With DFT-HSE06, we obtain for Be on Si's site next to Be on Si's site in 4H-SiC (P63mc) (4H polytype, charge -1, spin 1/2, on the hexagonal site of Si and the hexagonal site of Si, about C1 symmetry, nucleus: C with 1 Be at 1.80 Å and 3 Si at 1.84 to 1.86 Å, 3.21 Å from the atom with the most spin) an isotropic ¹³C hyperfine coupling constant of 14.5 MHz, a ¹³C anisotropic hyperfine parameter b (A∥ = a + 2b) of 6.67 MHz, an atomic spin population (Voronoi partitioning) of 0.062 electrons, a spin-up minus spin-down s occupation in the atom's PAW sphere of 0.003 electrons and a l = 1 component of the spin population in the atom's PAW sphere of 0.037 electrons. With PBEsol on HSE06 geometries, we obtain for a substitutional sulfur dopant complexed with a substitutional sulfur dopant in C (carbon) (Fd-3m, #227) (charge +1, spin 1/2, about C2h symmetry, nucleus: C with 4 C at 1.52 to 1.55 Å, 3.91 Å from the atom with the most spin, mean of 4 alike) an isotropic ¹³C hyperfine coupling constant of 6.46 MHz, a ¹³C anisotropic hyperfine parameter b (A∥ = a + 2b) of 0.66 MHz and an atomic spin population (Voronoi partitioning) of 0.007 electrons.